crystal, symmetry, system, theory, remark, result
polar Pca2₁ HfO₂ containing Cd on 3.12% of cation sites together with compensating O-site vacancies on 1.56% of O sites, -, "fully relaxed, single Hf₃₁CdO₆₃ SQS", hybrid DFT (HSE06), not checked against measurements, B_VRH 215 GPa; shear modulus (Voigt–Reuss–Hill average) 111 GPa
gaseous Fe(C2H4)(CO)3, -, name: tricarbonyl(ethylene)iron, ωB97M-V//ωB97X-D3(BJ), a ground state's spin is unsure, Fe(3d) character of the hole left by vertical ionisation 63 %; C(2p) character of the hole left by vertical ionisation 20 %; O(2p) character of the hole left by vertical ionisation 14 %; root-mean-square (RMS) radius of the orbital from which the electron is removed in vertical ionization 1.5 Å
4H-SiC, P63mc, "Pt on Si's site, on the hexagonal site of Si, net spin 1 μB at charge +1 and 2 μB at charge 0", HSE06 + one-dimensional multiphonon theory, "the spin is unsure; from an extrapolated curve; other routes probably dominate; such values missed their lab check badly, and real capture can be far faster", "hole-capture cross section of the 0 charge state at 300 K, direct multiphonon process 6.4e-19 cm²; hole-capture cross section of the 0 charge state at 150 K, direct multiphonon process 5.6e-19 cm²; hole-capture cross section of the 0 charge state at 450 K, direct multiphonon process 1.1e-18 cm²; hole trapping coefficient at 300 K via direct multiphonon emission, trap charge state 0 prior to capture 5.8e-12 cm³/s; activation energy of the hole capture cross section near 300 K for charge state 0 0.02 eV"
"SiO₂ (amorphous, low density)", -, "reaction Si-O + HF → Si-F + H-O of one molecule with one Si-O bond, scission of a representative 1.62 Å bond, with 4 O around the attacked silicon and 2 Si subtending 129° at the leaving oxygen", PBE0-D3(BJ) on r2SCAN+rVV10 geometries, not checked against measurements; the glass is a bond-switching model, insertion energy of the intact molecule from the gas phase to a site beside the bond in the empty glass -0.38 eV
amorphous Al2O3, -, "reaction Al-O + H2 → Al-H + H-O of one molecule with one Al-O bond, at one 1.72 Å bond picked for a low transition state, with the attacked Al bonded to 4 O, and the leaving O to 3 Al at angles of 127° and 148° to the bond", r2SCAN+rVV10, a learned potential made the glass, "theoretical HOMO–LUMO gap at Γ of the initial molecule-free cell 4.31 eV; theoretical E_g (supercell, Γ, pre-reaction complex) 4.26 eV"
interstitial H in amorphous Ga-Zn oxide (Ga:Zn = 5:1), -, 174-atom sample no. 4, HSE06 (relaxed in HSE06) + transition-state theory with r2SCAN prefactors, "a learned potential made the glass; the activation energy is too high, to judge by measurements", "trap-limited defect diffusivity at 100 °C as log10(D in cm²/s), E_F at the CBM, trapping in charge state -1 -22.2; trap-limited defect diffusivity at 200 °C as log10(D in cm²/s), E_F at the CBM, trapping in charge state -1 -17.7; trap-limited defect diffusivity at 300 °C as log10(D in cm²/s), E_F at the CBM, trapping in charge state -1 -14.7; trap-limited defect diffusivity at 400 °C as log10(D in cm²/s), E_F at the CBM, trapping in charge state -1 -12.7"
interstitial O in amorphous InGaZnO4, -, "at a site where it rests at charge 0 as a peroxide ion, with O bonded to Ga at 1.88 Å, Zn at 2.07 Å, and O bonded to Zn at 2.00 Å, Zn at 2.22 Å, Fermi level at the conduction band minimum, against ½O2", HISS, "a learned potential made the glass; not checked against measurements, and a related check on crystals missed; a single hole may be bound too weakly; one site in one model", formation energy at charge -1 0.15 eV
"Si0.5Ge0.5(100)-(2×1), with one H on each dimer atom", -, "reaction PCl3 → PCl2* + Cl* (opening one of the surface's Si-Ge bonds), 1.22 nm² cell, gas at 10 Pa", transition-state theory on r2SCAN+rVV10, this method missed its lab check on sticking probabilities; a lower path may exist; one random arrangement of the alloy; with estimated vibrations, "lg(A/s⁻¹) for the forward reaction of the adsorbed reactant, T = 250 °C 11.7; log10(k/s⁻¹) from the adsorbed state at 250 °C -0.9"
PhEt adsorbed on Mo(111), -, PhEt: ethylbenzene, rev-vdW-DF2, this method missed its lab check on binding energies, harmonic Gibbs free energy of adsorption at 10 Pa and 200 °C -0.74 eV; harmonic Gibbs free energy of adsorption at 10 Pa and 300 °C -0.45 eV; harmonic Gibbs free energy of adsorption at 10 Pa and 400 °C -0.16 eV
tetragonal CaNiN (calcium nickel nitride), P4₂/mmc, "orientation-averaged, single crystal, diffuse surface scattering (p = 0)", r2SCAN + a Boltzmann size-effect model, not checked against measurements; its bulk resistivity comes from a calculation that missed its lab check, "ρ(295 K) of a square wire, w = h = 5 nm 395 μΩ·cm; ρ(295 K) of a square wire, w = h = 10 nm 216 μΩ·cm; ρ(295 K) of a square wire, w = h = 20 nm 126 μΩ·cm; ρ(295 K) of a square wire, w = h = 50 nm 71.3 μΩ·cm"
gaseous NiClBr, -, name: bromochloronickel, ωB97X-D3(BJ), -, zero-point vibrational energy 0.056 eV
orthorhombic HfO₂ (hafnium oxide), Pca2₁, "aluminum-on-hafnium substitution, charge +1, spin 1, about C1 symmetry, nucleus: O with 1 Al at 2.02 Å and 2 Hf at 2.16 to 2.31 Å, with the most spin, mean of 2 alike", hybrid DFT (HSE06), "a lower, rearranged state exists; the electron may be partly the host's own", net p-electron spin within the atom's projector augmented-wave sphere 0.663 electrons